Simulation summary

PBEsol on HSE06 geometries gives Be on Ga's site next to C on O's site in β-Ga2O3 (space group C2/m) (charge 0, spin 1/2, on the Ga site with 4 O at a mean 1.84 Å and the O site with 3 Ga at a mean 1.87 Å, about C1 symmetry, nucleus: Ga with 3 O at 1.83 to 1.89 Å and 1 C at 1.96 Å, 1.96 Å from the atom with the most spin) (remark: this charge is never the stable one; the isotropic part lacks core polarization) a ⁶⁹Ga isotropic hyperfine coupling of -29.0 MHz and a Ga-69 dipolar hyperfine constant A_dip (A∥ = A_iso + 2A_dip) of 10.3 MHz. LC-ωPBE-D3(BJ)/SMD//B3LYP-D4 gives the aqueous-phase reaction Ga(NH2)2(NH3)-NHGa(NH2)2(NH3) + H2O2 breaking the Ga-N bond but not the O-O bond of H2O2 (cluster model of GaN) (with 3 extra explicit water molecules and 1 M etchant, route where the new group first attaches to the metal) (remark: this method missed its lab check; includes the metal's uptake of water; the metal may hold too few waters; forms with a further bridge, which can be much lower, were left out) a G(reactant complex) − G(separated reactants) at 25 °C of -124.2 kJ/mol, a Gibbs energy of activation Δ‡G for TS1 measured from the isolated reactants (formation of the Ga-O bond, 25 °C) of -90.1 kJ/mol, a Gibbs free energy change from the separated reactants to the bond-intact intermediate bearing a new non-water ligand on the metal center at 25 °C of -121.3 kJ/mol, a ΔG_TS2 relative to the free reactants (Ga-N breaking, T = 25 °C) of -81.6 kJ/mol and a ΔG_PC relative to isolated reactants (T = 25 °C) of -124.3 kJ/mol. DFT (LDA) predicts that a bilayer of WSiGeN4 (N-Si-N-W-N-Ge-N from the bottom) on WSi2N4 sliding from AbBcBbA BcCaCcB to AbBcBbA CaAbAaC stacking (sites lettered from the bottom, anions in capitals, strained to a common lattice) (remark: not checked against measurements) has a peak interlayer shear stress (out of AbBcBbA BcCaCcB stacking) of 446 MPa. r²SCAN+rVV10 predicts that the reaction Hf-O + HCl → Hf-Cl + H-O of one molecule with one Hf-O bond in HfAl2O5 (amorphous) (single typical site, bond length 2.27 Å, first shell of target Hf: 7 O, of leaving O: 3 Al and 1 Hf, angles to the bond at O: 79°, 100°, 125°) (remark: a learned potential made the glass) has a theoretical Γ-point band gap of the cell before the molecule is introduced of 4.72 eV.